Formula & System & Functional & Remark & Result \\
\hline
reaction of adsorbed N,N'-dimethylacetamidinate with adsorbed CH$_{3}$CH$_{2}$OH to give adsorbed N,N'-dimethylacetamidine and adsorbed CH$_{3}$CH$_{2}$O on Rh(111) & HMe-amd: N,N'-dimethylacetamidine, Me-amd: N,N'-dimethylacetamidinate & r2SCAN+rVV10//rev-vdW-DF2 & not checked against measurements; the slab's lower magnetic state isn't used & reaction energy (each species adsorbed separately) -0.27 eV \\
amorphous SiO2 with 1.4 free OH per nm² & ligand transfer O* + Htfac → O-H* + tfac* (tfac = trifluoroacetylacetonate), which hands tfac to a top Si atom (originally bonded to 4 O), 1.45 nm² cell & r2SCAN+rVV10 & not checked against measurements; one patch of a glass that a learned potential made; other bonds change too; the site is in a strained three-membered ring; the surface is metastable, as it has a lower form & reaction energy (from the separated reactants to the product) -1.41 eV \\
clean Ru(0001) & reaction HfCp(NMe2)3 → C11H22HfN3* + H* (by C-H scission; HfCp(NMe2)3 = (cyclopentadienyl)tris(dimethylamido)hafnium) at a full inhibitor layer of ethanol (bound by EtOH → C2H5O* + ½ H2; 5.7 per nm²), 1.57 nm² periodic slab model & optB88-vdW//r2SCAN+rVV10 & not checked against measurements; a product has no bond to the surface, and might desorb; the inhibitors move aside, over an unknown barrier & reaction energy (from the separated reactants to the adsorbed products) 0.71 eV \\
Si(100) 2×1 with both atoms of every dimer bearing one Cl & etch step (*Si)GeCl3 → *SiCl + GeCl2(g) (GeCl2 leaving; once the site has reacted with 2 Cl2; Ge in place of the reacting Si atom), in-plane supercell area: 1.18 nm2 & RPBE//r2SCAN+rVV10 & r2SCAN+rVV10 missed its lab check on desorption; includes the strain of a crowded layer & reaction energy (to the separated products) -1.99 eV; desorption energy of the gaseous product -0.26 eV \\
a-GeO$_{2}$ & reaction Ge-O + H2O → Ge-OH + H-O of one molecule with one Ge-O bond, one bond chosen as representative, 1.75 Å long, coordination 4 O at the attacked Ge and 2 Ge at the leaving O, angle at that O 132° & r2SCAN on r2SCAN+rVV10 geometries & the same calculation in r2SCAN+rVV10 missed its lab check on reaction energies; a learned potential made the glass; the attacked bond doesn't fully break & reaction energy (from the free gas and the empty glass, negative if favourable) 0.29 eV \\
elementary step SiH$_{3}$SiH$_{2}$SiH$_{2}$* → SiH$_{3}$SiH$_{2}$* + SiH$_{2}$* on Ni-terminated δ-phase Ni$_{2}$Si(100) (b < a < c setting) & - & RPBE//rev-vdW-DF2 & not checked against measurements; an adsorbate has partly split; a bond is so stretched that an adsorbate may be little more than its pieces & reaction energy (each species adsorbed separately) -0.13 eV \\
the reaction Mo(CH2CHCH2)* + H* → Mo* + CH3CHCH2* on Mo(111) & - & rev-vdW-DF2 & this method puts whole depositions too far uphill & reaction energy (each species adsorbed separately) 0.56 eV \\
amorphous Si$_{28}$B$_{6}$P$_{4}$O$_{75}$ (BPSG, 3 B : 2 P : 14 Si) & reaction Si-O + H2 → Si-H + H-O of one molecule with one Si-O bond, one bond chosen as representative, 1.62 Å long, coordination 4 O at the attacked Si and 2 Si at the leaving O, angle at that O 143° & rev-vdW-DF2 on r2SCAN+rVV10 geometries & the same calculation in r2SCAN+rVV10 missed its lab check on reaction energies; the glass is a bond-switching model & reaction energy (from the free gas and the empty glass, negative if favourable) 1.18 eV \\
amorphous Si3N4 with 4.3 NH2 and 4.3 NH per nm² & reaction N-H* + CoCp(CO)2 → N-Co(CO)2* + CpH (CoCp(CO)2 = dicarbonyl(cyclopentadienyl)cobalt), 1.16 nm² cell & ωB97M-V//r2SCAN+rVV10 & not checked against measurements; its edge-sharing tetrahedra may be unusually reactive; one patch of a glass that a learned potential made; the slab has a lower form & reaction energy (from the separated reactants to the adsorbed products) 0.46 eV; reaction energy (from the separated reactants to the separated products) 0.96 eV; desorption energy of the gaseous product 0.50 eV \\
surface reaction BHBr_ads → BBr_ads + H_ads on single-crystal W(110) & - & RPBE//rev-vdW-DF2 & not checked against measurements & reaction energy (each species adsorbed separately) -0.25 eV \\
otherwise uncovered silicon (001) surface with 2×1 periodicity & reaction GeH3* → GeH2* + H* (decomposition of an adsorbed fragment; the group's H moves to a surface Si atom that is three or more bonds from its site, and its Ge atom bonds to a surface Si atom that is two bonds from its site) at the two atoms of one dimer (Ge-GeH3 and Ge-H), 2.36 nm² simulation cell & r2SCAN+rVV10 & not checked against measurements; a bare dimer is flat rather than buckled in some state & reaction energy -0.88 eV; reaction energy (to the product, at the best site found) -1.07 eV \\
monoclinic ZrO$_{2}$($\bar{1}$11), hydroxylated (4.5 bridging OH per nm²) & reaction O-[C3H9Si]* + Hf(NMe2)4 → O-Hf(NMe2)3* + [C3H9Si]NMe2 (Hf(NMe2)4 = tetrakis(dimethylamido)hafnium) at a full inhibitor layer of (dimethylamino)trimethylsilane (bound by SiMe3(NMe2) + H* → SiC3H9* + C2H7N; 3.0 per nm²), less one molecule per cell,, 1.33 nm² periodic slab model & HSE06-D3(BJ)//r2SCAN+rVV10 & not checked against measurements & reaction energy (from the separated reactants to the adsorbed products) -0.06 eV \\